Calculated properties

Task: estimate the DFT-LDA result for SrMg$_{2}$Ag$_{9}$ (space group C2/m).
Answer: density of states within about 0.4 eV of the Fermi energy 0.328 states/eV per atom

Task: estimate the DFT-LDA result for the (100) surface of CaScTiPt2 (space group I-4m2) (6.6 Å film) (remark: doubtful: it includes the strain energy of another functional's geometry).
Answer: surface energy per unit area 1.50 J m-2

Q: What does GGA-PBEsol give for La$_{4}$RhGa$_{3}$ (space group Pmm2)?
A: The density of states within about 0.4 eV of the Fermi energy is 0.978 states/eV per atom.

Task: estimate the WC result for the (110) face of LiZrPtGa (space group F$\bar{4}$3m) (8.9 Å film) (remark: doubtful: it includes the strain energy of another functional's geometry).
Answer: surface energy per unit area 1.75 J m-2

Task: estimate the HSE result for VMo8 (space group I4/mmm).
Answer: calculated VBM–CBM gap 0.00 eV

Q: What does r²SCAN give for the (100) face of U$_{2}$Pd$_{2}$In (space group P4/mbm) (3.7 Å film)?
A: The net magnetic moment μ is 1.22 μ_B/atom.

Task: estimate the AM05 result for PdAuSn$_{4}$ (space group P4/mmm) (remark: doubtful: it includes the strain energy of another functional's geometry).
Answer: ΔE$_{f}$ -0.27 eV/atom

Q: What does rev-vdW-DF2 give for aluminum on the zinc site (Al$_{\mathrm{Zn}}$) in YRuZn$_{2}$ (space group I4/mmm) (1 in 16)?
A: The density of states within about 0.4 eV of the Fermi energy is 0.393 states/eV per atom.

Q: What does DFT-LDA give for a film with its surfaces parallel to the (110) planes of AuCu$_{2}$Zn (about 9 Å thick ({101} on the underlying tetragonal axes)) (remark: doubtful)?
A: The density of states within about 0.2 eV of the Fermi energy is 0.310 states/eV per atom.

Q: What does r²SCAN give for Ti$_{4}$PbSiN$_{2}$ (space group P2/m) (remark: doubtful: the cells may differ in a second way, such as a distortion that only some of them made, so their differences needn't come from the stated change)?
A: The density of states within about 0.4 eV of the Fermi energy is 0.541 states/eV per atom and the energy of mixing ΔE$_{mix}$ (reference states: Ti$_{2}$PbN and Ti$_{2}$SiN, both in space group R$\bar{3}$m) is 44.37 meV/atom.

Q: What does HSE give for the (11$\bar{2}$0) face of BaPdAgZn (space group R3m) (9.0 Å film) (remark: doubtful: it includes the strain energy of another functional's geometry)?
A: The surface energy per unit area is 0.65 J m-2.

Task: estimate the TASK result for the (11$\bar{2}$0) face of LiSrP (space group P$\bar{6}$m2) (6.4 Å film).
Answer: EA 1.17 eV